First-principles data

CoAuCuSn3 [P-3m1, #164], (10-10)-oriented surface, d_slab = 7.0 Å; r2SCAN+rVV10; surface energy 1.20 J/m2
Ta2Nb5 [R-3m, #166], (0001)-oriented surface, d_slab = 13.3 Å; PBEsol+DMFT; largest lasting moment of a d shell in the paramagnet 0.176 μB; largest instantaneous moment of a d shell 1.763 μB; mass enhancement of the quasiparticles 1.081
TiNb2Mo4Al [R-3m, #166], rhenium-on-molybdenum substitution (Re(Mo)) (14-fold site), substitution level 1/16; DFT (r2SCAN); density of states within about 0.4 eV of the Fermi level 0.903 states/eV per atom
Co2Cu3Al2 [R3m, #160], (11-20)-oriented surface, d_slab = 5.2 Å; DFT (r2SCAN); net magnetic moment 0.49 μB/atom
1T-PdSe2, platinum-on-palladium substitution (Pt(Pd)), substitution level 1/9; rVV10; density of states within about 0.4 eV of the Fermi level 0.420 states/eV per atom
TiSnS3Se [P3m1, #156], neutral sulfur vacancy defect (Vac(S)) (site 2 of 6), 36-atom supercell, elemental reference states; r2SCAN+D3(BJ); formation energy 1.98 eV
La2MnNiO6 [P21/c], (010) surface, 5.4 Å film; DFT (PBEsol); ionization energy 4.81 eV
Ti6GaN, (11-20)-oriented slab, thickness: approx. 12 Å, indexing: ordered cell, substitution: Hf for outermost Ti; DFT (LDA); calculated band gap 0.00 eV
Ta4NbC5, (001) film, about 9 Å thick; DFT (PBEsol); work function 3.58 eV
Cs2TeI4 [I4/mmm, #139]; SevenNet-l3i5 (machine-learned potential); volume 55.5 Å³/atom
Zr5Cu3 [P4/mmm, #123], neutral interstitial hydrogen (H(i)), 32-site supercell, μ_Cu at the Cu-rich limit; hybrid DFT (HSE06) (remark: doubtful: it includes the strain energy of another functional's geometry); formation energy -0.69 eV
Y4ScSiTe5 [C2/m, #12]; MACE-MPA-0 (machine-learned potential); volume 30.4 Å³/atom
Cu2SnCl6, palladium-on-copper substitution (Pd(Cu)) in a sheet, substitution level 1/8; HSE12s (remark: doubtful); calculated widest gap near the Fermi level 2.118 eV
ZrTi2NbN4 [P4mm, #99]; DFT (LDA); density of states within about 0.4 eV of the Fermi level 0.436 states/eV per atom
TiVSnS6 [R3, #146], 2D form, layer number N = 1; rev-vdW-DF2; formation energy -0.83 eV/atom
Co7Cu3 [P3m1, #156]; DFT (PBEsol); density of states within about 0.4 eV of the Fermi level 0.834 states/eV per atom; spin polarisation near the Fermi level -45.67 %; largest spin moment on one atom 1.662 μB
Mg8SiGe3O16 [Pm, #6]; DFT (r2SCAN); density 3.863 g/cm³; mean distance to the nearest neighbour 1.820 Å; lattice constant a 4.870 Å; lattice constant b 5.999 Å; lattice constant c 10.25 Å; β of the conventional cell 90.04 °
Al2BPAs2 [P3m1, #156]; vdW-DF (remark: doubtful: it includes the strain energy of another functional's geometry); formation energy -0.20 eV/atom
Ta2WRu9 [P4/mmm], neutral Ru vacancy (site 1 of 4), 48-atom cell; DFT (r2SCAN); density of states within about 0.4 eV of the Fermi level 1.009 states/eV per atom
TiAg4 [I4/m, #87]; DFT (r2SCAN); volume 16.8 Å³/atom
Zn2GeTe4 [I-42m, #121]; PET-OMAD-S (machine-learned potential); bulk modulus 30 GPa
WPt2Ni [I4/mmm, #139]; hybrid DFT (HSE06) (remark: doubtful: it includes the strain energy of another functional's geometry); formation energy -0.26 eV/atom
Pd3AgZn [C2/m, #12], neutral antisite silver on the zinc sublattice (Ag(Zn)), supercell of 30 atoms; DFT (PBEsol); density of states within about 0.4 eV of the Fermi level 0.570 states/eV per atom
Pd2Te2SeS [P3m1, #156]; rVV10; density of states within about 0.2 eV of the Fermi level 0.433 states/eV per atom; shear modulus (Hill average) 19.70 GPa; Young's modulus (Hill average) 53.52 GPa; elastic constant C11 115.5 GPa; elastic constant C12 52.35 GPa; elastic constant C13 43.93 GPa
BaBi2F12 [P-1, #2], 2D form, layer number N = 1; PBEsol+D3(BJ) (remark: doubtful); hole mass (harmonic mean over directions) 6.914 m_e
MnFe2Pd3Ni3 [R32, #155]; PBEsol+DMFT; largest lasting moment of a d shell in the paramagnet 3.824 μB; largest instantaneous moment of a d shell 3.931 μB
K2HfTaO6 [Fm-3m, #225], cesium-on-potassium substitution (Cs(K)), substitution level 1/8; HISS; density of states within about 0.4 eV of the Fermi level 0.428 states/eV per atom
YZrZn6 [P-6m2]; DFT (PBEsol); volume 16.6 Å³/atom
mcbirneyite (Cu3V2O8), tantalum-on-vanadium substitution (Ta(V)), substitution level 1/4; DFT (r2SCAN); substitution energy -1.01 eV
cubic SnTe, platinum-on-tin substitution (Pt(Sn)), substitution level 1/16; DFT (r2SCAN) (remark: doubtful); substitution energy 1.36 eV
Sc2IrRu3As4 [C222]; SevenNet-0 (machine-learned potential) (remark: doubtful: the cell and its end members may not have kept one structure); energy of mixing from ScRu2As2 and ScIr2As2 in the I4/mmm structure -6.471 meV/atom
Nb4Sn3 [I4/mmm, #139], (101)-oriented surface, d_slab = 7.0 Å; hybrid DFT (HSE06); density of states within about 0.2 eV of the Fermi level 0.456 states/eV per atom